When PdAuO2 (C2/m) is calculated with r²SCAN, the Au–O nearest-neighbor distance is 2.00 Å and the Pd–O nearest-neighbor distance is 2.02 Å.
When orthorhombic Yb<sub>5</sub>Si<sub>4</sub> (Pnma, orthorhombic) is calculated with r²SCAN, the d<sub>NN</sub>(Si–Si) is 2.41 Å and the Yb–Si nearest-neighbor distance is 2.87 Å.